Calculated properties

1. orthorhombic tridymite (silicon dioxide) (C222_1, #20), applied [001]–[100] shear of +1.8%: r2SCAN mean electron mass 0.55 electron masses [lab value: SiO2 (amorphous): electron mass = 0.5 m_e (film, tunnelling effective mass, thermally grown thin oxide, Fowler-Nordheim tunnelling)]
2. orthorhombic Be2C3 (Pnnm, #58): r2SCAN mean electron mass 0.35 electron masses
3. monoclinic C10H10Br2O2 (Cc, #9), at p = 2 GPa: r2SCAN+D3(BJ) (remark: doubtful) mean electron mass 4.04 electron masses
4. monoclinic LiH3NCl (P2_1, #4): LDA mean electron mass 0.51 electron masses